DFT results

* tetragonal Hf2Sn(001) (No. 139), film thickness 9.6 Å: r²SCAN average nearest-neighbor distance 2.987 Å, film thickness t from the outermost nuclear positions 7.713 Å, separation of the closest pair of atoms 2.975 Å
* rhombohedral KScSe2(11-20) (No. 160), film thickness 13.8 Å: mBEEF calculated direct gap E_g,dir 1.987 eV
* trigonal Ca3Au4Zn2In2 (No. 164): AM05 DOS within ~0.4 eV of E_F 0.473 states/eV per atom
* tetragonal Zr5Ru4Cu(110) (No. 123), film thickness 6.8 Å: HSE06 DOS within ~0.2 eV of E_F 0.603 states/eV per atom
* SiO2 (C2/m), As substituting for Si (site 1 of 3), 1 in 12: Hartree-Fock (remark: doubtful) calculated widest DOS gap near the Fermi level E_F 10.74 eV [measured: undoped SiO2 (quartz, P3121): band gap 9.0 eV (approximate)]
* tetragonal Ba2Rh (No. 136), neutral native Ba interstitial, 24 atoms per supercell: HSE06 DOS within ~0.4 eV of E_F 0.638 states/eV per atom
* Ti3Nb2 (I4/mmm), (001) surface, 14.5 Å film: PBEsol γ_surf 1.79 J/m^2
* luzonite Cu3AsS4, Sn substituting for As, 1 out of 4: HSE06 DOS within ~0.4 eV of E_F 0.225 states/eV per atom
* tetragonal RuSn2 (No. 140), Os substituting for Ru, 25% Os substitution: LDA DOS within ~0.4 eV of E_F 0.665 states/eV per atom
* Mg3V2O8 (R-3m): HSE06 ΔE_f -2.58 eV atom⁻¹
* rhombohedral MgAg3Ga3(11-20) (No. 166), film thickness 8.3 Å: PBEsol calculated electronic band gap 0.00 eV
* tetragonal ordered Hf0.5Zr0.5Ga(110) (No. 109), film thickness 5.4 Å: PBEsol γ_surf 1.74 J/m^2
* Ga7PAs5Sb (P1), Si substituting for Ga (site 3 of 7), 1 in 14: PBEsol+D3 (remark: doubtful: it includes the strain energy of another functional's geometry) ΔE_sub 1.04 eV
* hexagonal Nb4AlC2P (No. 187), neutral C-on-P antisite, 32-atom supercell, referenced to the pure elements: PBEsol formation enthalpy 2.17 eV
* monoclinic Sc4BBr3Cl2(010) (No. 12), film thickness 5.4 Å: r²SCAN+SOC (remark: doubtful: it includes the strain energy of another functional's geometry) γ_surf 0.96 J/m^2
* tetragonal MgAg2SiS4 (No. 121), neutral vacant Mg site, 32 atoms per supercell: TASK (remark: doubtful: the moment doesn't fit the electron count, so bands are partly filled on this k-mesh) calculated widest DOS gap near the Fermi level E_F 2.801 eV, calculated energy separation between the highest filled and lowest empty states 0.000 eV
* hexagonal Ti2Al (No. 194), neutral Ti-on-Al antisite, 36 atoms per supercell: HSE06 DOS within ~0.4 eV of E_F 0.703 states/eV per atom
* tetragonal AgIn3As2Te2 (No. 115), Sn substituting for In (next to 2 As and 2 Te), 1 out of 12: r²SCAN lattice constant a 4.462 Å, c-axis lattice parameter 12.65 Å, average distance from the dopant site to its 4 nearest neighbors 2.767 Å, relative change in mean atomic volume 0.808 %
* ordered W0.5Mo0.5TeS0.5Se0.5, isolated sheet: CHGNet 0.3.0 (machine-learned potential) ΔE_mix vs. isostructural 2D WMoS3Se and 2D WMoTe3Se 8.864 meV per atom
* monoclinic ordered Mg0.125Cd0.5Zn0.375S (No. 6), neutral vacant Cd site (site 4 of 4), 32 atoms per supercell: r²SCAN (remark: doubtful: the moment doesn't fit the electron count, so bands are partly filled on this k-mesh) total spin moment per cell 1.874 μB, highest spin moment of any atom 0.327 μB
* trigonal SrCoSeO6 (No. 149): r²SCAN+rVV10 (remark: doubtful: it includes the strain energy of another functional's geometry) ΔE_f -1.55 eV atom⁻¹
* stannite Cu2CdSnSe4 (No. 121), Nb substituting for Cu, 1 out of 8: r²SCAN (remark: doubtful: the moment doesn't fit the electron count, so bands are partly filled on this k-mesh) total spin moment per cell 1.099 μB, highest spin moment of any atom 0.845 μB
* rhombohedral Ba2Pd6SiAs(10-10) (No. 166), film thickness 7.7 Å: r²SCAN+SOC (remark: doubtful: it includes the strain energy of another functional's geometry) γ_surf 1.02 J/m^2
* orthorhombic Sr2ZnPAs(110) (No. 36), film thickness 12.2 Å: optB88-vdW (remark: doubtful: it includes the strain energy of another functional's geometry) γ_surf 1.01 J/m^2